| formula | system | method | remark | result |
|---|---|---|---|---|
| methylated amorphous SiO2 with 2.8 Si-CH3/nm² and 1.4 OH/nm² (model of SiOCH) | reaction O-H* + Mo(C6H6)2 → O-Mo(C6H6)(C6H6·H)*, 1.45 nm² surface unit cell, gas-phase pressure of 10 Pa | transition-state theory on r²SCAN+rVV10 | this method missed its lab check on sticking probabilities; a lower path may exist; one patch of a glass that a learned potential made; the slab may have a lower form | activation energy of the reaction from the adsorbed state, from the local Arrhenius slope at 250 °C 1.34 eV; log10 of the pre-exponential factor for the reaction from the adsorbed state in s⁻¹ at 250 °C 12.1; common logarithm of the forward reaction rate coefficient (per second, from the adsorbed state) at 250 °C -0.8; log kb (base 10, backward reaction, s⁻¹) at 250 °C 2.9 |
| a-Si3N4 slab terminated by NH2 (4.3 nm⁻²) and NH (4.3 nm⁻²) | reaction N-H* + Hf(NMe2)4 → N-Hf(NMe2)3* + HNMe2 (Hf(NMe2)4 = tetrakis(dimethylamido)hafnium) at a full inhibitor layer of HCOOH (bound by HCOOH + NH2* → CHO2* + NH3; 4.3 per nm²), less one molecule per cell,, 1.16 nm² surface unit cell, gas-phase pressure of 10 Pa | transition-state theory on r²SCAN+rVV10 | not checked against measurements; an unconfirmed saddle; its edge-sharing tetrahedra may be unusually reactive; one patch of a glass that a learned potential made; the slab has a lower form; with estimated vibrations | activation energy of the reaction from the adsorbed state, from the local Arrhenius slope at 250 °C 0.63 eV; log10 of the pre-exponential factor for the reaction from the adsorbed state in s⁻¹ at 250 °C 13.1; common logarithm of the forward reaction rate coefficient (per second, from the adsorbed state) at 250 °C 7.1; log kb (base 10, backward reaction, s⁻¹) at 250 °C 8.7; log10 of the fraction of impinging molecules that react at 250 °C -5.3 |